First-principles data

1. Zn_Si point defect close to the interface of amorphous SiO2 on amorphous InGaZnO4, a-SiO2 side, 5.3 Å from interface 1, site with 4 O nearest neighbors: TASK (remark: one site in one model; involves a charge at which the stack's own anions bond to each other; the same calculation in HSE06 missed its lab check) transition level above valence band of amorphous InGaZnO4 (0/-2) 1.34 eV